[DFT-PBE] Cu3Au-type AuAg3: density of states within about 0.2 eV of the Fermi level = 0.306 states/eV per atom
[DFT-PBE] orthorhombic Pb3CdRh2 [Fmm2], (110)-oriented surface, slab thickness = 7.5 Å: density of states within about 0.2 eV of the Fermi level = 0.682 states/eV per atom
[DFT-PBEsol] CoPtGeSi [Pmc21], (010) surface, 6.0 Å film: density of states within about 0.2 eV of the Fermi level = 0.551 states/eV per atom
[rev-vdW-DF2] MoGe2 [Pnma], (001) surface, 17.1 Å film: density of states within about 0.2 eV of the Fermi level = 0.310 states/eV per atom
[WC] ThCr2Si2-type SrCo2P2 [I4/mmm]: density of states within about 0.2 eV of the Fermi level = 0.714 states/eV per atom, spin polarisation near the Fermi level = 28.82 %, largest spin moment on one atom = 0.315 μB
[WC] silver (Ag), slab cut parallel to the (10-10) plane, thickness of about 7 Å, with substitution of the outermost Ag by Au (remark: doubtful): density of states within about 0.2 eV of the Fermi level = 0.256 states/eV per atom
[WC] β-tin [I41/amd], (100)-oriented surface, slab thickness = 14.5 Å: density of states within about 0.2 eV of the Fermi level = 0.532 states/eV per atom
[RPBE] MnP-type nickel monosilicide: density of states within about 0.2 eV of the Fermi level = 0.268 states/eV per atom
[vdW-DF-cx] CuAl, slab cut parallel to the (11-20) plane, with a thickness of about 8 Å: density of states within about 0.2 eV of the Fermi level = 0.366 states/eV per atom
[DFT-r2SCAN] monoclinic MoTa6 [C2/m], (001)-oriented surface, slab thickness = 14.5 Å: density of states within about 0.2 eV of the Fermi level = 1.000 states/eV per atom
[DFT (LDA)] FeAs2, (100) film, about 10 Å thick, with P for the outermost As: density of states within about 0.2 eV of the Fermi level = 0.514 states/eV per atom
[DFT (LDA)] rhombohedral TaVC2 [R-3m], (10-10)-oriented surface, slab thickness = 4.4 Å: density of states within about 0.2 eV of the Fermi level = 0.729 states/eV per atom